Simulation summary

At the HSE06 ΔSCF on r2SCAN+rVV10 geometries level, a surface Hf atom (bonded to 6 O, and to O of the adsorbate; 3.2 Å below the adsorbate-free surface's top heavy atom) beside intact adsorbed tBuCOOH on amorphous HfO2 with 6.7 OH groups/nm² (coverage 0.84 per nm²) (remark: its lab check passed, but had no case like this; one small patch, and a learned potential made the glass; at best metastable, as a reacted form is lower; less sure for a transition metal in a compound) shows a ΔEB(Hf 4f7/2) relative to the substrate line of 0.36 eV.
At the r2SCAN ΔSCF on r2SCAN+rVV10 geometries level, a Hf atom (in ClHf; bonded to Cl, and to 3 O of the surface) of the adsorbed product of the step O-H* + (O)2HfCl2* → (O)3HfCl* + HCl (earlier: HfCl4 binds at O-H and loses Cl as HCl, then the grafted group loses Cl as HCl to another O-H) on amorphous SiO2 with 4.1 OH groups/nm² (coverage 0.69 per nm²) (remark: not checked against measurements; one small patch, and a learned potential made the glass; the surface is metastable, as it has a lower form; the product may have lower forms; less sure for a transition metal in a compound) shows a ΔBE(Hf 4f7/2) vs. gas-phase HfCl4 (reference Hf bonded to 4 Cl) of -1.03 eV, a Hf 4f7/2 BE shift, initial-state part (reference: Hf bonded to 4 Cl in gas-phase HfCl4) of -0.69 eV and a final-state term of ΔBE(Hf 4f7/2) vs. gas-phase HfCl4 (reference Hf bonded to 4 Cl) of -0.34 eV.